Calculated properties

formula  system  functional  remark  quadrupole coupling C_Q of ¹¹⁵In [MHz]  field-gradient asymmetry η
amorphous In-Zn-O with In:Zn = 5:1  In atom (bonded to 5 O; 2.81 Å from the defect) at interstitial H (charge -1; as H on metal; nearest metals In at 1.9 Å, In at 2.0 Å, In at 2.8 Å, Zn at 3.0 Å and In at 3.2 Å)  r²SCAN  such values missed their lab check, which had only other elements; a learned potential made the glass; usually not the lowest form at this charge; includes a lasting rearrangement of the glass  -133  0.89